{"compound": "CaNiO(AsO4)", "space_group": "P212121", "method": "r2SCAN+U", "magnetization [T]": 0.12}
{"compound": "C14H28N4O18S2V2", "space_group": "P-1", "method": "r2SCAN+rVV10", "ratio of bulk modulus to shear modulus": 2.26, "longitudinal sound velocity [km s⁻¹]": 4.39, "transverse acoustic velocity [km s⁻¹]": 2.32, "Debye sound velocity v_D [km s⁻¹]": 2.59, "characteristic Debye temperature Θ [K]": 375, "minimum lattice thermal conductivity κ_min [W/m-K]": 1.2}
{"compound": "BaSr3Ir", "space_group": "Cmcm", "method": "r2SCAN+rVV10", "L* value": 74, "redness (a*)": -3, "CIELAB b*": 3, "metric chroma C*_ab": 4}
{"compound": "MgAu2Al3", "space_group": "Pmc21", "method": "r²SCAN", "electronic density of states N(E_F) with SO coupling [per eV per atom]": 0.26}
{"compound": "Zr6NbAl5", "space_group": "P2/m", "method": "r²SCAN", "mean atomic volume [A^3/atom]": 19}
{"compound": "Ba7B4Se13", "space_group": "C2/c", "method": "r2SCAN+rVV10 shifted to the HSE06 gap", "direct absorption onset at α = 1 μm⁻¹ [eV]": 3.02, "theoretical optical absorption onset relative to E_g [eV]": 0.15, "direct absorption onset at α = 10 μm⁻¹ [eV]": 3.36, "α_dir(589 nm) [per μm]": 0.00, "η_max of an ideal 0.5 μm thick solar cell (direct transitions only) [%]": 4.3}
{"compound": "Ba7Fe7F34", "space_group": "C2/m", "method": "r2SCAN+U", "elastic constant C44 [GPa]": 22.7, "elastic constant C55 [GPa]": 21.1, "elastic constant C66 [GPa]": 32.8, "elastic constant C15 [GPa]": 1.9, "elastic constant C25 [GPa]": 0.2, "elastic constant C35 [GPa]": -1.7}
{"compound": "AuTe2F", "space_group": "Cm", "method": "r2SCAN+rVV10", "ρλ along the worst axis [×10⁻¹⁶ Ω m²]": 544}